Computed values

1. the reaction RuCp(CO)* → Ru(CO)* + (Cp)* on Ru(10-11): optB88-vdW//rev-vdW-DF2 (remark: the same calculation in rev-vdW-DF2 missed its lab check; DFT didn't follow the whole path) activation barrier from the adsorbed reactant 1.09 eV